[r²SCAN+rVV10] SiO2 (amorphous), one N2 molecule, transition state at a single cell's bottleneck: centre to nearest atom of the empty glass 2.58 Å, ring composition 9 Si and 9 O, shortest guest–glass separation N···O 2.75 Å (remark: a learned potential made the glass): Bader charge of the molecule = -0.01 e, bond length in the molecule = 1.112 Å, largest displacement of an atom of the glass = 0.23 Å, strain energy of the glass = 0.07 eV
[r²SCAN+rVV10] OSG (SiCOH) with two methyl groups per three Si atoms (modeled as Si27C18O45H54), one NH3 molecule, in one cell's bottleneck (nearest atom of the empty glass 1.89 Å from its center), at the TS, where the tightest contact is H···H at 1.87 Å (remark: the glass is a bond-switching model; a lower path may be missing): Bader charge of the molecule = 0.00 e, longest bond length in the molecule = 1.018 Å, largest displacement of an atom of the glass = 0.69 Å, strain energy of the glass = 0.37 eV